r²SCAN+rVV10 predicts that (0001)-oriented wurtzite Al0.67Sc0.33N between shorted (110)-oriented molybdenum electrodes (8 cation planes thick, ordered alloy with zigzag chains of the rarer cation, bcc Mo strained to fit the film, single domain, with 1/3 O added for each outermost cation at its top interface, polarized away from the top interface, at the interface that the polarization points toward) (remark: not checked against measurements; an interface reacted) has an interlayer spacing between the last cation layer of the film and the first electrode layer of 2.59 Å, an out-of-plane buckling of the electrode's atomic layer adjacent to the film of 0.46 Å, a net Bader charge on the half of the electrode adjacent to the interface of -3.19 e/nm², an average net Bader charge of the outermost N in the film of -2.21 e and a largest outward offset of the film's N from its terminal cation layer of -0.32 Å.

rev-vdW-DF2 predicts that Ti_W in free-standing monolayer 2H-WS2 under 2% biaxial compressive strain (remark: not checked against measurements) has an E_form (neutral, hcp Ti and bcc W references) of -0.06 eV.